Computed values

- Zn2CdHg3Te6 (Cm), (010) surface, 6.7 Å film: r2SCAN meta-GGA average nearest-neighbor distance 2.676 Å, film thickness measured between the outermost atomic centers 4.970 Å, shortest interatomic distance d_min 2.580 Å
- TiCoSi (P-62m), (10-10) surface, 20.9 Å film: GGA-PBE average nearest-neighbor distance 2.410 Å, film thickness measured between the outermost atomic centers 19.76 Å, shortest interatomic distance d_min 2.298 Å
- Fe2CoPd (P4/mmm), (110) surface, 5.7 Å film: GGA-PBEsol average nearest-neighbor distance 2.440 Å, film thickness measured between the outermost atomic centers 3.876 Å, shortest interatomic distance d_min 2.352 Å
- (112̄0)-oriented Cs₂O surface (R3̄m, No. 166), 6.4-Å-thick slab: GGA-PBE average nearest-neighbor distance 2.645 Å, film thickness measured between the outermost atomic centers 4.470 Å, shortest interatomic distance d_min 2.551 Å
- Ta2NbN3 (P-62m), (10-10) surface, 8.9 Å film: GGA-PBE average nearest-neighbor distance 2.154 Å, film thickness measured between the outermost atomic centers 7.197 Å, shortest interatomic distance d_min 2.045 Å
- (1 0 0)-oriented ε-SnAg₃ surface (Pmmn, No. 59), 9.8-Å-thick slab: GGA-PBE average nearest-neighbor distance 2.969 Å, film thickness measured between the outermost atomic centers 7.427 Å, shortest interatomic distance d_min 2.953 Å
- NiAl, (110) film, about 12 Å thick, with Si for the outermost Al: GGA-PBE average nearest-neighbor distance 2.461 Å, out-of-plane distance between the outermost atoms 10.12 Å, shortest interatomic distance between a substituted site and the remainder of the film 2.414 Å
- BiSbSe₃ (Cm, No. 8), ultrathin sheet, 1 ML: PBE+D3(BJ) average nearest-neighbor distance 2.698 Å, out-of-plane distance between the outermost atoms 7.013 Å, length of lattice vector a 3.970 Å, length of lattice vector b 14.49 Å
- Ge₂TeSe, ultrathin sheet: GGA-PBE average nearest-neighbor distance 2.612 Å, out-of-plane distance between the outermost atoms 3.135 Å, length of lattice vector a 5.982 Å, length of lattice vector b 6.011 Å, mean nearest-neighbour (NN) distance of selenium for a coordination number of 3 2.605 Å, mean nearest-neighbour (NN) distance of tellurium for a coordination number of 3 2.864 Å
- (0 1 0)-oriented NiFeB₂ surface (P2₁/m, No. 11), 6.0-Å-thick slab: GGA-PBEsol (remark: doubtful) average nearest-neighbor distance 1.909 Å, film thickness measured between the outermost atomic centers 4.437 Å, shortest interatomic distance d_min 1.752 Å
- (1 1 0)-oriented Co₃Ru₂Si₅ surface (P4/mmm, No. 123), 6.1-Å-thick slab: GGA-PBEsol average nearest-neighbor distance 2.365 Å, film thickness measured between the outermost atomic centers 4.165 Å, shortest interatomic distance d_min 2.246 Å
- (112̄0)-oriented PdFe surface (P6̄m2, No. 187), 5.4-Å-thick slab: GGA-PBE average nearest-neighbor distance 2.503 Å, film thickness measured between the outermost atomic centers 4.167 Å, shortest interatomic distance d_min 2.411 Å
- 2H-MoTe₂, ultrathin sheet, thickness of 2 layers: rev-vdW-DF2 average nearest-neighbor distance 2.728 Å, out-of-plane distance between the outermost atoms 10.71 Å, average interlayer distance d 7.088 Å
- Ti2CN (R-3m), (11-20) surface, 4.5 Å film: GGA-PBE average nearest-neighbor distance 2.088 Å, film thickness measured between the outermost atomic centers 3.160 Å, shortest interatomic distance d_min 2.046 Å
- Sb2O3 (Pccn), (001) surface, 10.8 Å film: GGA-PBEsol average nearest-neighbor distance 2.014 Å, film thickness measured between the outermost atomic centers 10.29 Å, shortest interatomic distance d_min 1.963 Å
- (1 1 0)-oriented V₂MgO₆ surface (C2/m, No. 12), 12.7-Å-thick slab: DFT-LDA average nearest-neighbor distance 1.727 Å, film thickness measured between the outermost atomic centers 11.65 Å, shortest interatomic distance d_min 1.626 Å
- ZnSiPAs (Cc), (010) surface, 7.7 Å film: r2SCAN meta-GGA average nearest-neighbor distance 2.294 Å, film thickness measured between the outermost atomic centers 6.641 Å, shortest interatomic distance d_min 2.232 Å
- TiO₂, (001)-oriented slab, ~9 Å thick, outermost O replaced by S: DFT-LDA average nearest-neighbor distance 1.911 Å, out-of-plane distance between the outermost atoms 8.884 Å, shortest interatomic distance between a substituted site and the remainder of the film 2.178 Å
- (0 0 1)-oriented NaO₃Br surface (P2₁3, No. 198), 6.7-Å-thick slab: r2SCAN meta-GGA (remark: doubtful) average nearest-neighbor distance 1.800 Å, shortest interatomic distance d_min 1.645 Å
- (1 1 0)-oriented MoW₆ surface (C2/m, No. 12), 8.7-Å-thick slab: GGA-PBEsol average nearest-neighbor distance 2.614 Å, film thickness measured between the outermost atomic centers 7.658 Å, shortest interatomic distance d_min 2.522 Å
- WRe, (010) film, about 9 Å thick ({110} on the underlying cubic axes), with Mn for the outermost Re: GGA-PBE average nearest-neighbor distance 2.636 Å, out-of-plane distance between the outermost atoms 6.530 Å, shortest interatomic distance between a substituted site and the remainder of the film 2.698 Å
- TaSi₂, (001)-oriented slab, ~8 Å thick, outermost Si replaced by Al: GGA-PBEsol average nearest-neighbor distance 2.671 Å, out-of-plane distance between the outermost atoms 6.814 Å, shortest interatomic distance between a substituted site and the remainder of the film 2.701 Å
- (101̄0)-oriented C14 Laves phase Fe₂Ti surface (P6₃/mmc, No. 194), 7.9-Å-thick slab: DFT-LDA average nearest-neighbor distance 2.373 Å, film thickness measured between the outermost atomic centers 6.655 Å, shortest interatomic distance d_min 2.190 Å
- δ′-NbN (P63/mmc), (10-10) surface, 10.3 Å film: GGA-PBE average nearest-neighbor distance 2.169 Å, film thickness measured between the outermost atomic centers 9.081 Å, shortest interatomic distance d_min 2.134 Å